DFT results

crystal; system; functional; workfunction [eV]
LaNi3Zn2; film with its surfaces parallel to the (110) planes, ~12 Å thick, indexed on the ordered crystal's axes, outermost Ni replaced by Pt; DFT (PBEsol); 4.02